First-principles data

Calculations on the (0 1 0) LaRuSi2 surface (P2_1/m) (film 6.1 angstroms in thickness) with HSE06 hybrid DFT yield a work function φ of 3.77 eV.

Calculations on a (100)-oriented film of AgAlZr (thickness ~11 Å, Cu replacing the outermost Ag atoms) with HISS yield a calculated Eg of 0.00 eV.

With DFT (PBEsol), we obtain for a neutral La vacancy in LaAuGa2 (R-3m) (32-atom cell) a density of electronic states g(E) within roughly 0.4 eV on either side of the Fermi level of 0.505 states/eV per atom.

Calculations on the (100) surface of IrPt (P4/nmm) (6.8 Å film) with DFT (PBEsol) yield a surface energy γ of 2.79 J m⁻².

Calculations on C2Mo3N2Zr (C2/m) with HSE06 hybrid DFT yield a calculated Eg of 0.00 eV.

Calculations on the (10-10) AlSr surface (P6_3/mmc) (film 7.7 angstroms in thickness) with r2SCAN meta-GGA yield a work function φ of 2.76 eV.

Calculations on the (001) surface of Y2GaTe (Cmcm) (6.2 Å film) with r2SCAN meta-GGA yield a calculated Eg of 0.00 eV.

With r²SCAN+D3(BJ), we obtain for an atomically thin sheet of PbSeTeZn (P3m1) (3 ML) (remark: doubtful) an E_vac − E_VBM of 5.24 eV.

With DFT-LDA, we obtain for TaS2 (tantalum disulfide) (R-3m) a density of electronic states g(E) within roughly 0.4 eV on either side of the Fermi level of 0.466 states/eV per atom.

Calculations on a tellurium atom occupying a selenium lattice site (Te_Se) (site 2 of 6) in HfSe6TaZr (P3m1) (1 in every 24 substituted) with PET-OMat-S (machine-learned potential) (remark: doubtful: it includes the strain energy of another functional's geometry) yield a substitution energy E_sub of 0.86 eV.

Calculations on the (100) surface of In5PAs2Sb2 (I-4m2) (4.4 Å film) with r2SCAN meta-GGA yield an E_vac − E_CBM of 3.77 eV.

Calculations on a neutral sulfur-on-sodium antisite defect (S_Na) in Na2NbS4V (P-6m2) (32 atoms/cell) with r2SCAN meta-GGA (remark: doubtful) yield a mean radial displacement of the defect's first coordination shell (positive outward) of 0.105 angstrom and a largest atomic shift in the host crystal of 0.413 angstrom.